Relaxed structures from a DFT study of an O vacancy near the interface of Si4O5N2 on Si(001)

They can include metastable forms and reference structures, such as a clean host or a free molecule. Learned potentials proposed many of the starting structures, and made any amorphous part.

A periodic cell (H6N22O53Si154), relaxed in r2SCAN:
235
Lattice="11.5491 0 0 0 11.5491 0 -0.5436 -0.5228 28.8671" pbc="T T T"
O 10.93 7.422 0.155
O 0.414 11.379 0.304
O 3.321 11.354 0.319
Si 10.319 11.457 0.484
Si 2.224 3.604 0.616
Si 9.32 3.925 0.613
O 5.164 6.079 0.582
Si 4.591 7.594 0.627
Si 4.967 11.312 0.6
Si 5.23 3.346 0.816
Si 9.486 7.511 1.003
Si 2.291 7.629 0.996
Si 1.865 11.384 1.116
Si 9.572 1.831 1.797
O 5.575 8.124 1.815
Si 5.48 5.293 2.03
Si 1.801 5.561 1.999
Si 9.557 9.63 1.967
Si 5.498 1.51 2.118
Si 1.849 1.87 2.205
Si 9.375 5.589 2.257
Si 5.549 9.712 2.269
Si 1.828 9.452 2.37
Si 7.593 1.749 3.253
Si 11.365 1.881 3.395
Si 11.415 5.586 3.423
Si 7.384 5.651 3.431
Si 7.62 9.684 3.392
Si 3.649 5.589 3.493
Si 11.348 9.476 3.507
Si 3.703 1.752 3.611
Si 3.701 9.587 3.725
Si 7.498 3.674 4.727
Si 7.493 7.642 4.716
Si 11.368 -0.083 4.771
Si 7.583 -0.038 4.815
Si 11.381 3.72 4.849
Si 11.36 7.517 4.81
Si 3.699 3.708 4.903
Si 3.699 7.533 4.868
Si 3.642 -0.08 5.033
Si 9.408 7.538 6.135
Si 1.668 -0.112 6.241
Si 9.48 -0.101 6.183
Si 1.745 3.686 6.23
Si 5.641 3.678 6.209
Si 9.416 3.706 6.156
Si 1.736 7.538 6.186
Si 5.634 7.564 6.189
Si 5.653 11.433 6.211
Si 9.416 5.629 7.539
Si 1.703 9.477 7.529
Si 5.606 9.487 7.548
Si 9.44 9.48 7.504
Si 1.717 1.776 7.603
Si 5.617 1.766 7.586
Si 9.45 1.791 7.563
Si 1.74 5.625 7.578
Si 5.643 5.626 7.554
Si 3.669 1.729 8.911
Si 7.529 1.742 8.934
Si 3.692 5.615 8.92
Si 11.347 5.616 8.93
Si 3.638 9.482 8.867
Si 7.53 9.477 8.902
Si 11.35 9.471 8.9
Si 11.357 1.761 8.952
Si 7.53 5.616 8.951
Si -0.187 -0.183 10.311
Si 7.511 -0.18 10.316
Si 3.673 3.642 10.253
Si -0.187 3.668 10.294
Si 7.513 3.656 10.271
Si -0.185 7.572 10.274
Si 3.646 7.582 10.253
Si 7.52 7.571 10.279
Si 3.644 11.357 10.283
Si 1.761 3.615 11.63
Si 5.586 3.63 11.619
Si 9.422 3.596 11.62
Si 5.567 7.632 11.608
Si 9.449 7.584 11.633
Si 1.748 -0.209 11.688
Si 5.551 -0.2 11.659
Si 9.44 -0.192 11.682
Si 1.734 7.532 11.66
Si 5.493 5.644 12.812
Si 9.456 5.576 12.824
Si 1.738 5.543 12.948
Si 5.56 1.702 13.026
Si 1.744 1.709 13.06
Si 9.429 1.704 13.071
Si 1.783 9.429 13.098
Si 5.594 9.49 13.121
Si 9.429 9.467 13.094
Si 7.467 5.687 13.992
Si -0.237 5.38 14.22
Si 3.67 5.613 14.298
Si 7.472 1.623 14.415
Si -0.187 1.656 14.441
Si 3.67 1.763 14.44
Si -0.176 9.375 14.428
Si 3.696 9.427 14.546
Si 7.532 9.558 14.541
Si 7.28 3.78 15.25
Si -0.18 7.29 15.516
Si 7.435 7.443 15.54
Si 3.576 3.751 15.748
Si 3.761 -0.132 15.844
Si -0.297 3.56 15.816
Si -0.138 -0.274 15.852
Si 3.687 7.417 15.853
Si 7.579 -0.124 16.161
Si 9.012 3.73 16.709
Si 9.38 6.914 16.666
Si 5.598 4.353 16.791
Si 5.705 6.7 16.933
Si 1.639 6.824 16.904
H 1.744 1.71 16.99
Si 1.798 0.216 17.064
Si 1.656 4.334 17.055
N 9.206 5.294 17.4
Si 5.522 -0.07 17.455
Si 9.734 -0.026 17.516
O 8.235 2.584 17.675
O 1.364 7.808 18.203
O 6.065 3.876 18.322
N 9.587 7.55 18.276
O 5.21 10.087 18.327
O 6.176 6.853 18.505
O 10.277 1.13 18.575
N 5.593 1.27 18.578
Si 6.873 2.493 18.617
O 1.886 3.724 18.552
O 9.82 10.216 18.726
Si 9.595 5.935 18.915
Si 9.152 8.741 19.325
Si 1.856 0.019 19.413
O 11.053 5.473 19.444
Si 1.733 8.353 19.67
O 3.321 8.681 19.709
Si 4.339 9.948 19.716
N 3.494 -0.111 19.893
Si 6.998 6.977 19.892
N 7.59 8.646 19.91
N 1.032 9.995 19.877
N 1.068 1.525 19.996
Si 4.485 1.331 20.068
Si 10.912 1.4 20.082
O 7.562 2.283 20.057
Si 1.98 3.097 20.061
N 8.42 5.924 20.139
Si 10.952 10.172 20.196
N 3.529 2.658 20.554
O 10.187 8.832 20.626
O 1.263 7.124 20.665
O 7.521 -0.317 20.753
Si 0.383 5.71 20.805
O 10.586 0.001 20.894
O 10.228 2.566 20.946
O 5.35 9.702 20.948
O 1.3 4.346 20.961
H 6.04 6.77 20.973
Si 6.96 9.752 21.076
Si 7.121 1.212 21.224
N 5.478 1.366 21.454
Si 8.987 5.641 21.753
N 10.717 5.887 22.028
Si 4.635 2.859 22.221
Si 9.323 2.684 22.319
O 8.644 4.146 22.264
O 8.137 1.59 22.428
O 8.073 6.697 22.562
O 7.41 9.273 22.558
H 0.815 11.092 22.897
Si 7.257 7.853 23.33
O 5.666 7.511 23.362
O 3.858 2.052 23.514
O 10.278 2.444 23.589
H 1.288 4.776 23.738
Si 10.976 6.21 23.712
O 10.837 7.804 24.037
Si 1.128 -0.406 24.336
H 7.029 4.523 24.293
N 0.87 5.501 24.307
O 3.259 8.166 24.302
O 9.665 5.603 24.464
O 2.67 -0.024 24.556
Si 4.728 7.583 24.679
Si 3.705 1.185 24.853
N 7.865 7.817 24.925
O 0.187 0.74 24.999
Si 10.509 1.78 25.049
N 0.904 9.584 25.041
N 7.133 5.026 25.167
Si 8.409 6.15 25.329
Si 10.937 8.85 25.284
O 5.067 0.469 25.389
O 4.627 6.107 25.378
O 9.819 10.011 25.36
Si 2.216 8.598 25.487
O 9.206 0.999 25.606
N 5.398 8.694 25.812
O 10.822 2.994 26.045
Si 1.377 5.636 25.958
Si 7.078 8.901 26.039
N 7.305 10.615 26.027
O 3.12 2.072 26.095
Si 8.931 -0.473 26.22
Si 5.763 5.224 26.167
O 1.81 7.178 26.16
O 2.518 4.583 26.421
Si 5.983 0.017 26.648
O 2.965 9.448 26.63
O 10.887 8.031 26.681
N 5.149 3.755 26.81
Si 3.449 3.376 27
N 0.046 5.384 27.032
N 8.901 6.232 26.95
Si 4.46 9.183 27.149
O 6.56 1.358 27.364
Si -0.388 3.766 27.406
O 6.319 6.11 27.424
Si 10.487 6.636 27.416
O 7.473 8.452 27.557
O 9.277 11.039 27.81
Si 6.137 2.831 27.931
N 5.107 10.624 27.851
Si 7.651 6.867 27.95
O 0.766 2.911 28.142
O 4.382 7.972 28.209
O 7.509 3.523 28.45
O 9.998 3.786 28.501
H 1.237 7.36 28.506
N 3.228 3.044 28.718

A periodic cell (H6N22O53Si154, charge +1, net moment 1 μB), relaxed in HSE06:
235
Lattice="11.5491 0 0 0 11.5491 0 -0.5436 -0.5228 28.8671" pbc="T T T"
O 10.94 7.429 0.166
O 0.411 11.393 0.328
O 3.319 11.359 0.333
Si 10.321 11.467 0.517
Si 2.221 3.622 0.645
Si 9.323 3.922 0.624
O 5.169 6.095 0.601
Si 4.961 11.319 0.617
Si 4.593 7.606 0.652
Si 5.216 3.364 0.839
Si 9.499 7.523 1.015
Si 2.294 7.632 1.028
Si 1.866 11.393 1.133
Si 9.578 1.839 1.822
O 5.589 8.14 1.823
Si 5.481 5.31 2.047
Si 1.808 5.569 2.032
Si 9.565 9.638 1.988
Si 5.495 1.52 2.129
Si 1.856 1.878 2.222
Si 9.386 5.594 2.26
Si 5.553 9.722 2.285
Si 1.829 9.462 2.387
Si 7.594 1.753 3.264
Si 11.372 1.887 3.412
Si 11.419 5.591 3.44
Si 7.394 5.653 3.439
Si 7.624 9.69 3.404
Si 3.656 5.596 3.515
Si 11.353 9.48 3.527
Si 3.707 1.757 3.628
Si 3.705 9.592 3.737
Si 7.502 3.677 4.734
Si 7.499 7.646 4.722
Si 11.374 -0.077 4.783
Si 7.587 -0.033 4.825
Si 11.365 7.52 4.824
Si 3.707 3.712 4.917
Si 11.386 3.725 4.863
Si 3.704 7.54 4.881
Si 3.647 -0.077 5.046
Si 9.412 7.539 6.141
Si 1.673 -0.11 6.249
Si 9.485 -0.098 6.189
Si 1.752 3.689 6.238
Si 5.65 3.679 6.218
Si 9.418 3.707 6.162
Si 1.741 7.54 6.195
Si 5.641 7.565 6.195
Si 5.66 11.434 6.218
Si 9.42 5.63 7.542
Si 1.708 9.478 7.534
Si 9.445 9.482 7.506
Si 1.722 1.778 7.606
Si 5.624 1.766 7.591
Si 9.454 1.792 7.566
Si 1.746 5.627 7.584
Si 5.649 5.628 7.557
Si 5.614 9.488 7.553
Si 3.674 1.727 8.91
Si 7.536 1.739 8.936
Si 3.699 5.614 8.921
Si 11.351 5.615 8.929
Si 3.644 9.481 8.866
Si 7.537 9.476 8.903
Si 11.354 9.471 8.898
Si 11.362 1.76 8.952
Si 7.535 5.615 8.951
Si 3.679 3.64 10.249
Si 3.651 7.581 10.249
Si -0.183 -0.185 10.307
Si 7.519 -0.183 10.314
Si -0.182 3.667 10.29
Si 7.519 3.654 10.266
Si -0.181 7.571 10.27
Si 7.527 7.568 10.277
Si 3.649 11.354 10.28
Si 1.766 3.612 11.621
Si 5.593 3.624 11.61
Si 9.428 3.594 11.613
Si 5.574 7.628 11.6
Si 9.455 7.579 11.628
Si 5.557 -0.206 11.651
Si 9.447 -0.196 11.678
Si 1.737 7.528 11.651
Si 1.751 11.335 11.681
Si 5.5 5.637 12.797
Si 9.466 5.57 12.817
Si 1.743 5.539 12.937
Si 1.745 1.706 13.046
Si 5.566 1.696 13.011
Si 9.434 1.703 13.06
Si 1.785 9.423 13.086
Si 5.599 9.484 13.111
Si 9.435 9.461 13.086
Si 7.473 5.681 13.974
Si -0.227 5.37 14.214
Si 3.678 5.608 14.278
Si 7.477 1.62 14.399
Si -0.184 1.655 14.428
Si 3.673 1.759 14.417
Si -0.172 9.36 14.417
Si 3.697 9.411 14.528
Si 7.536 9.546 14.528
Si 7.291 3.777 15.236
Si -0.172 7.277 15.511
Si 7.443 7.43 15.524
Si 3.582 3.745 15.719
Si -0.146 -0.28 15.825
Si 3.752 -0.141 15.812
Si -0.287 3.553 15.811
Si 3.697 7.403 15.834
Si 7.583 -0.13 16.135
Si 9.019 3.727 16.697
Si 9.385 6.895 16.652
Si 5.597 4.352 16.758
Si 5.714 6.694 16.915
Si 1.656 6.801 16.884
Si 1.788 0.228 17.021
H 1.74 1.722 16.954
Si 1.679 4.317 17.039
Si 5.516 -0.09 17.406
N 9.213 5.283 17.402
Si 9.732 -0.038 17.495
O 8.23 2.582 17.67
O 1.391 7.77 18.196
O 6.033 3.858 18.3
N 9.575 7.54 18.262
O 5.21 10.084 18.305
N 5.581 1.262 18.546
O 1.956 3.703 18.544
O 6.181 6.847 18.492
O 10.264 1.109 18.573
Si 6.866 2.498 18.583
O 9.822 10.203 18.712
Si 9.591 5.934 18.91
Si 9.15 8.73 19.31
Si 1.834 0.002 19.359
O 11.043 5.472 19.457
Si 1.738 8.337 19.651
O 3.321 8.678 19.705
Si 4.337 9.937 19.683
N 3.482 -0.115 19.841
N 1.033 9.982 19.835
Si 7.002 6.981 19.874
N 7.587 8.653 19.898
Si 4.488 1.29 19.965
N 1.055 1.518 19.974
O 7.511 2.286 20.046
Si 1.926 3.087 20.044
Si 10.896 1.375 20.074
N 8.422 5.935 20.139
Si 10.952 10.153 20.16
N 3.488 2.599 20.593
O 10.191 8.818 20.602
O 1.267 7.119 20.661
O 7.502 -0.314 20.762
Si 0.373 5.72 20.809
O 10.601 -0.027 20.881
O 1.286 4.335 20.948
O 5.342 9.728 20.923
O 10.206 2.523 20.955
H 6.039 6.78 20.955
Si 6.951 9.743 21.068
Si 7.122 1.209 21.207
N 5.452 1.349 21.409
Si 8.988 5.658 21.756
N 10.716 5.9 22.037
Si 4.444 2.588 22.109
O 8.64 4.152 22.243
Si 9.307 2.688 22.323
O 8.086 1.624 22.428
O 7.386 9.269 22.549
O 8.055 6.702 22.555
H 0.841 11.067 22.871
Si 7.244 7.854 23.334
O 5.655 7.51 23.366
O 3.874 2.111 23.555
O 10.235 2.444 23.603
Si 10.968 6.231 23.725
H 1.153 4.684 23.809
O 10.845 7.819 24.058
Si 1.127 -0.408 24.313
N 0.859 5.51 24.313
O 3.266 8.167 24.308
H 7.115 4.457 24.374
O 9.643 5.623 24.447
O 2.666 0.026 24.511
Si 4.733 7.59 24.696
O 0.182 0.741 24.948
Si 3.699 1.191 24.907
N 7.852 7.829 24.925
N 0.915 9.597 25.039
Si 10.51 1.78 25.059
N 7.144 5.039 25.196
Si 8.41 6.176 25.341
Si 10.949 8.862 25.308
O 5.063 0.478 25.395
O 4.646 6.111 25.385
O 9.823 10.013 25.398
Si 2.222 8.601 25.49
O 9.223 0.998 25.641
N 5.396 8.703 25.824
O 10.871 2.99 26.039
Si 1.368 5.643 25.967
Si 7.074 8.914 26.049
N 7.304 10.629 26.04
O 3.121 2.104 26.105
O 1.805 7.183 26.149
Si 5.774 5.238 26.195
Si 8.934 -0.47 26.258
O 2.514 4.592 26.415
O 2.97 9.456 26.623
Si 5.98 0.021 26.669
O 10.917 8.039 26.697
N 5.147 3.772 26.828
Si 3.448 3.408 27.03
N 0.043 5.386 27.04
N 8.915 6.268 26.952
Si 4.456 9.188 27.166
O 6.534 1.374 27.367
Si -0.387 3.766 27.414
O 6.336 6.129 27.436
Si 10.5 6.65 27.432
O 7.477 8.467 27.56
O 9.266 11.042 27.844
N 5.099 10.632 27.86
Si 6.122 2.84 27.96
Si 7.667 6.889 27.961
O 0.758 2.931 28.176
O 4.365 7.984 28.225
O 7.49 3.515 28.491
O 9.965 3.766 28.464
H 1.248 7.341 28.532
N 3.219 3.069 28.733

A periodic cell (H12N44O107Si308, charge +1, net moment 1 μB), relaxed in HSE06:
471
Lattice="11.5491 11.5491 0 -11.5491 11.5491 0 -0.5436 -0.5228 28.8671" pbc="T T T"
O -0.614 7.34 0.137
O -0.635 18.904 0.196
O 3.303 11.336 0.341
O -11.144 11.366 0.339
O 0.393 11.37 0.329
O -8.235 11.33 0.352
Si -1.247 11.43 0.526
Si 10.314 11.446 0.522
Si -2.224 3.869 0.583
O 5.156 6.063 0.61
Si -6.594 11.271 0.639
Si 4.946 11.284 0.622
Si -2.256 15.419 0.618
O 5.158 17.6 0.614
Si 2.213 3.592 0.664
Si -6.972 7.559 0.675
Si 4.588 7.575 0.664
Si 2.196 15.134 0.655
Si -6.35 14.873 0.827
Si 5.189 14.867 0.851
Si -2.048 7.476 0.992
Si 2.288 7.604 1.028
Si -2.082 19.031 1.028
Si -9.691 11.366 1.147
Si 1.848 11.368 1.137
Si 2.279 19.151 1.05
O -5.978 8.096 1.847
O 5.572 8.106 1.847
Si -1.985 13.353 1.833
Si 9.575 13.362 1.828
Si 1.81 5.545 2.044
Si -1.986 9.592 1.983
Si 9.554 9.608 1.987
Si 1.791 17.086 2.043
Si -6.06 13.038 2.134
Si 5.486 13.029 2.143
Si -6.078 16.818 2.05
Si 5.474 16.814 2.058
Si -2.144 5.548 2.23
Si -9.696 13.399 2.24
Si 1.842 13.397 2.236
Si -6.006 9.681 2.304
Si 5.542 9.695 2.292
Si -2.188 17.098 2.261
Si 1.821 9.436 2.388
Si 1.822 20.987 2.405
Si -3.965 13.28 3.272
Si 7.589 13.282 3.269
Si -0.181 1.87 3.421
Si -4.141 5.616 3.42
Si -0.132 5.571 3.442
Si -3.925 9.657 3.404
Si 7.616 9.67 3.406
Si -0.189 13.416 3.422
Si -0.151 17.116 3.442
Si -4.17 17.173 3.447
Si 3.656 5.574 3.524
Si -0.202 9.458 3.53
Si 3.647 17.12 3.521
Si -0.207 21.014 3.532
Si -7.841 13.285 3.639
Si 3.698 13.283 3.638
Si 3.694 9.576 3.742
Si -7.852 9.571 3.755
Si -4.045 7.613 4.715
Si 7.493 7.627 4.724
Si -4.053 15.205 4.746
Si 7.503 15.207 4.738
Si -0.186 7.502 4.828
Si -3.965 11.49 4.825
Si -0.183 11.452 4.789
Si 7.582 11.498 4.829
Si 11.369 11.457 4.792
Si -0.194 19.052 4.825
Si -0.165 3.71 4.869
Si 3.702 7.525 4.885
Si -7.844 15.242 4.926
Si 3.7 15.242 4.924
Si -0.172 15.257 4.87
Si 3.698 19.067 4.888
Si -7.901 11.456 5.058
Si 3.639 11.454 5.055
Si -2.138 7.528 6.143
Si -2.143 19.08 6.145
Si -2.132 3.698 6.167
Si 1.751 3.681 6.244
Si 1.741 7.53 6.198
Si -5.906 7.551 6.19
Si 5.638 7.559 6.2
Si -5.887 11.424 6.227
Si -2.07 11.441 6.195
Si 5.654 11.426 6.224
Si 9.479 11.443 6.195
Si -5.903 15.219 6.227
Si -2.136 15.247 6.171
Si 1.746 15.23 6.243
Si 5.647 15.22 6.218
Si 1.734 19.081 6.196
Si -9.877 11.434 6.257
Si 1.666 11.43 6.257
Si -2.128 5.623 7.545
Si -2.105 9.474 7.511
Si 1.708 9.47 7.539
Si 9.443 9.476 7.511
Si -2.132 17.174 7.547
Si 1.709 21.022 7.538
Si 1.726 1.775 7.617
Si -5.902 5.621 7.557
Si 1.75 5.621 7.588
Si -5.93 9.476 7.553
Si 5.613 9.483 7.559
Si -5.921 13.309 7.599
Si -2.097 13.335 7.574
Si 1.717 13.322 7.612
Si 5.62 13.311 7.593
Si 9.453 13.337 7.573
Si -5.9 17.172 7.562
Si 1.741 17.173 7.584
Si -4.015 5.618 8.949
Si -0.194 5.618 8.929
Si 3.702 5.617 8.927
Si -7.899 9.485 8.868
Si -4.01 9.478 8.91
Si -0.194 9.473 8.903
Si 3.644 9.483 8.873
Si 7.537 9.479 8.909
Si -7.867 13.286 8.922
Si -4.012 13.295 8.947
Si 3.67 13.282 8.915
Si 7.531 13.291 8.938
Si -0.199 17.17 8.931
Si 3.695 17.168 8.917
Si -0.193 21.024 8.902
Si -0.186 1.764 8.956
Si -0.19 13.315 8.96
Si -4.015 17.168 8.956
Si -7.896 7.586 10.249
Si 3.669 15.203 10.249
Si -4.033 3.663 10.264
Si -0.174 3.676 10.291
Si -4.02 7.57 10.279
Si -0.175 7.574 10.271
Si 3.657 7.584 10.258
Si 7.528 7.572 10.281
Si -11.728 11.372 10.309
Si -7.889 11.365 10.284
Si -4.025 11.373 10.322
Si -0.18 11.371 10.312
Si 3.649 11.362 10.283
Si 7.518 11.373 10.318
Si -7.855 15.203 10.264
Si -4.024 15.214 10.279
Si -0.181 15.228 10.296
Si -0.182 19.127 10.273
Si -2.119 3.609 11.602
Si 1.776 3.629 11.624
Si -5.973 7.64 11.599
Si -2.087 7.588 11.624
Si 5.58 7.643 11.609
Si -5.94 15.203 11.635
Si -2.113 15.172 11.624
Si 1.762 15.184 11.632
Si 5.584 15.196 11.601
Si -2.094 19.142 11.631
Si 1.74 19.092 11.648
Si 1.743 7.539 11.655
Si -9.788 11.353 11.678
Si -5.981 11.368 11.662
Si -2.095 11.373 11.685
Si 1.753 11.352 11.688
Si 5.555 11.357 11.654
Si 9.449 11.367 11.677
Si -2.074 5.581 12.812
Si -6.049 5.655 12.802
Si 5.54 5.67 12.834
Si -2.073 17.146 12.839
Si 1.761 5.555 12.945
Si 1.74 17.115 12.949
Si -2.118 1.726 13.047
Si -9.798 13.276 13.046
Si -5.968 13.273 13.032
Si 5.553 13.275 12.997
Si -9.758 9.44 13.076
Si 1.795 9.437 13.088
Si -5.942 9.501 13.107
Si -2.1 9.473 13.078
Si 5.608 9.5 13.116
Si 9.433 9.475 13.082
Si -2.101 13.282 13.065
Si 1.742 13.276 13.055
Si -4.068 5.702 13.965
Si -4.039 17.297 14.034
Si -0.216 5.381 14.209
Si -0.221 16.972 14.245
Si 3.699 5.64 14.29
Si 3.675 17.185 14.285
Si -0.185 1.665 14.413
Si -0.161 9.378 14.413
Si -4.046 13.234 14.411
Si -0.181 13.242 14.449
Si 7.459 13.207 14.366
Si -7.872 13.33 14.426
Si 3.67 13.335 14.421
Si -0.164 20.943 14.398
Si -7.845 9.433 14.517
Si 3.705 9.431 14.532
Si -3.996 9.569 14.509
Si 7.539 9.596 14.53
Si -4.257 3.801 15.225
Si -4.223 15.385 15.285
Si -0.15 7.292 15.5
Si -4.092 7.455 15.507
Si -0.145 18.889 15.534
Si -4.029 19.058 15.59
Si 3.608 3.776 15.727
Si 3.574 15.324 15.727
Si -0.284 3.559 15.8
Si -7.844 7.434 15.84
Si -11.748 11.288 15.802
Si -0.136 11.289 15.826
Si -7.817 11.421 15.809
Si 3.751 11.433 15.812
Si -0.274 15.153 15.834
Si 3.734 7.431 15.856
Si -3.933 11.454 16.098
Si 7.586 11.498 16.091
Si -2.149 6.916 16.628
Si -2.529 3.738 16.687
Si -2.488 15.395 16.749
Si 5.597 15.922 16.75
Si -5.935 15.968 16.789
Si -2.078 18.6 16.791
Si -5.826 6.717 16.892
Si 1.679 6.811 16.877
Si 1.67 18.408 16.921
Si 1.686 4.323 17.023
Si 5.778 6.766 16.957
Si -9.812 11.721 17.002
Si 1.794 11.794 17.03
H -9.826 13.22 16.985
H 1.737 13.288 16.97
Si 1.686 15.91 17.068
Si -5.991 11.489 17.331
N -2.33 5.304 17.37
Si 5.529 11.479 17.384
N -2.265 16.949 17.443
Si -1.803 11.518 17.494
Si 9.663 11.494 17.473
O 8.216 14.175 17.673
O -3.246 14.256 17.751
N -1.964 7.556 18.239
O 1.397 7.773 18.19
O -6.209 10.106 18.24
O 1.377 19.371 18.226
O 5.224 10.095 18.272
O 6.017 15.424 18.294
O -5.5 15.477 18.331
N -5.91 12.884 18.425
N -1.805 19.164 18.427
O -1.322 1.107 18.526
O 1.973 3.695 18.519
O -5.361 6.87 18.467
O 6.291 6.946 18.513
O 9.462 10.217 18.455
N 5.579 12.821 18.541
O -1.276 12.656 18.579
Si -4.647 14.124 18.59
Si 6.856 14.066 18.584
O 1.958 15.265 18.565
O -1.712 10.206 18.704
Si -1.952 5.948 18.879
Si -1.863 17.543 18.976
Si -2.39 8.736 19.297
Si -9.726 11.504 19.336
O -0.502 5.483 19.424
Si 1.852 11.547 19.371
Si -2.176 20.479 19.426
O -0.431 16.992 19.499
Si 1.761 8.326 19.647
O -8.158 8.677 19.571
Si -7.167 9.959 19.566
N -8.014 11.467 19.602
O 3.345 8.669 19.691
Si 4.376 9.922 19.664
Si 1.785 19.93 19.679
Si -4.544 6.997 19.849
N 1.053 9.972 19.837
N 3.502 11.415 19.844
Si -7.027 12.884 19.784
N 1.037 1.487 19.922
N -3.95 8.66 19.888
Si -4.416 18.598 19.901
Si -0.683 1.323 20.02
Si 1.904 3.04 20.003
N 7.785 8.66 20.023
N -10.383 10 20.03
Si 4.498 12.828 19.965
N 1.058 13.067 19.992
O 7.486 13.845 20.05
N -3.127 5.952 20.103
Si -0.653 12.913 20.087
O -4.124 13.846 20.087
Si 1.936 14.637 20.061
Si -0.578 10.141 20.152
N -3.068 17.462 20.163
O 1.284 7.098 20.648
O -1.344 8.807 20.586
N -8.083 14.087 20.562
N 3.494 14.132 20.598
O 1.336 18.675 20.687
Si 0.378 5.7 20.78
O -4.017 11.234 20.775
O 7.515 11.241 20.808
Si 0.434 17.278 20.846
O -1.185 20.588 20.758
O -1.356 2.521 20.889
O 1.266 4.302 20.912
H -5.509 6.789 20.927
H 6.132 6.83 20.947
O -6.211 9.746 20.853
O 5.405 9.687 20.875
O -0.929 11.502 20.884
O 10.597 11.554 20.903
Si -4.609 9.75 21.044
O -1.389 14.03 20.968
O 1.337 15.883 20.997
Si 7.015 9.731 21.096
Si -4.508 12.734 21.218
Si 7.121 12.758 21.213
Si -0.109 21.755 21.173
N -6.187 12.732 21.323
N 5.449 12.882 21.419
Si -2.57 5.662 21.714
Si -2.531 17.194 21.774
N -0.84 5.892 22.004
H -8.643 12.084 22.08
Si -7.673 13.18 22.067
Si 4.434 14.107 22.12
N -0.797 17.439 22.066
O -2.927 4.159 22.18
Si -2.245 2.7 22.255
Si -2.298 14.202 22.332
O -2.893 15.695 22.276
O -3.562 13.185 22.448
O 8.081 13.197 22.427
O -3.509 6.694 22.528
O -4.221 9.25 22.536
O 7.352 9.276 22.62
O -3.456 18.241 22.589
O -11 10.394 22.653
H 0.846 11.003 22.883
Si -4.341 7.828 23.31
Si 7.245 7.831 23.347
O -5.929 7.474 23.367
O 5.659 7.456 23.381
O -1.35 2.512 23.574
O -7.584 13.613 23.634
O 3.849 13.612 23.56
O -1.364 13.914 23.604
H 1.151 4.673 23.743
Si -0.601 6.201 23.694
H 1.235 16.278 23.8
Si -0.583 17.741 23.757
O -0.728 7.787 24.043
Si -10.536 10.925 24.145
O -0.737 19.322 24.108
N 0.838 5.472 24.276
O -8.319 8.119 24.348
O 3.256 8.124 24.318
Si 1.117 11.084 24.327
H -4.469 4.414 24.352
O -1.925 5.59 24.419
O -9.035 11.528 24.354
H -4.453 15.965 24.374
N 0.861 17.037 24.351
O 2.653 11.525 24.541
O -1.903 17.12 24.481
O 0.055 0.59 24.59
Si -6.843 7.541 24.703
Si 4.728 7.551 24.7
Si -1.044 1.708 24.943
N -3.725 7.787 24.903
O 0.156 12.228 24.949
Si -7.958 12.619 24.911
Si 3.684 12.699 24.915
N -3.708 19.335 24.949
N 0.901 9.54 25.057
Si -1.066 13.268 25.058
N 0.889 21.078 25.12
N -4.429 4.991 25.179
N -4.423 16.543 25.2
Si -3.164 6.132 25.311
Si -0.618 8.808 25.311
O -6.926 6.056 25.38
O 4.626 6.075 25.396
O -1.749 9.953 25.429
O 9.802 9.955 25.447
O -6.639 11.832 25.422
O 5.055 11.999 25.405
Si -3.153 17.679 25.35
Si -0.629 20.348 25.366
Si -9.345 8.548 25.548
Si 2.206 8.534 25.502
O 9.233 12.508 25.607
O -2.347 12.491 25.657
N -6.172 8.643 25.838
N 5.385 8.671 25.828
Si 1.344 5.57 25.931
O -0.511 2.807 25.985
Si -4.493 8.862 26.036
N -4.277 10.58 26.028
O -0.695 14.479 26.038
Si 1.356 17.151 26.005
O 1.794 7.104 26.146
Si 7.065 8.878 26.06
N 7.295 10.596 26.06
O -8.494 13.544 26.122
O 3.104 13.61 26.116
Si -5.793 5.188 26.189
Si -5.799 16.737 26.191
O 1.808 18.683 26.227
Si -2.647 11.026 26.27
Si 8.925 11.058 26.263
O 2.479 4.501 26.371
O 2.499 16.096 26.442
O 2.948 9.38 26.647
O -0.638 7.956 26.682
O -8.581 9.423 26.655
Si -5.624 11.49 26.66
Si 5.968 11.537 26.679
N -6.44 15.264 26.806
N 5.129 15.277 26.836
O -0.651 19.529 26.753
N -2.658 6.212 26.924
N 0.009 5.288 26.989
Si -8.137 14.879 27.008
Si 3.432 14.91 27.044
N -2.659 17.763 26.969
N 0.022 16.877 27.059
Si -7.097 9.128 27.191
Si 4.447 9.147 27.172
O -5.085 12.874 27.3
Si -0.388 3.651 27.352
O -5.229 6.084 27.427
Si -1.067 6.562 27.401
O 6.528 12.888 27.382
Si -0.41 15.254 27.415
O -5.235 17.615 27.445
O -4.075 8.418 27.544
Si -1.076 18.131 27.462
O 7.449 8.421 27.575
Si -3.892 6.839 27.943
N -6.445 10.561 27.895
N 5.077 10.599 27.863
O -2.326 10.996 27.861
O 9.26 11.054 27.851
Si -5.461 14.331 27.933
Si 6.093 14.348 27.976
Si -3.911 18.389 27.969
O 0.721 2.887 28.226
O -7.195 7.921 28.241
O 4.381 7.95 28.242
O 0.729 14.424 28.191
O -1.671 3.615 28.298
O -4.119 3.499 28.546
H 1.238 7.299 28.53
O -4.082 14.979 28.47
O -1.613 15.262 28.459
H 1.223 18.87 28.56
N -8.351 14.576 28.724
N 3.195 14.575 28.746
